{"formula": "HexSH adsorbed on amorphous SiO2 with 4.1 Si-CH3 per nm²", "case": "coverage 0.69 per nm², intact", "xc": "HSE06-D3//r²SCAN+rVV10", "remark": "not checked against measurements; one small patch, and a learned potential made the glass", "adsorption energy, negative when adsorption is favourable [eV]": -0.74}
{"formula": "aniline adsorbed on Si(111), with one Cl on each top Si atom", "case": "molecular adsorbate, areal density 0.87 nm⁻²", "xc": "RPBE-D3//r²SCAN+rVV10", "remark": "not checked against measurements", "adsorption energy, negative when adsorption is favourable [eV]": -0.37}
{"formula": "iPrOH adsorbed on amorphous Al2O3 with 7.2 F per nm²", "case": "molecular adsorbate, areal density 0.90 nm⁻²", "xc": "RPBE-D3//r²SCAN+rVV10", "remark": "not checked against measurements; one small patch, and a learned potential made the glass; the surface is metastable, as it has a lower form", "adsorption energy, negative when adsorption is favourable [eV]": -1.54}
{"formula": "adsorbed O2 on the hydroxylated (001) surface of monoclinic HfO2, with 7.6 bridging OH groups per nm²", "case": "molecular adsorbate, areal density 0.95 nm⁻²", "xc": "ωB97M-V//r²SCAN+rVV10", "remark": "not checked against measurements", "adsorption energy, negative when adsorption is favourable [eV]": -0.19}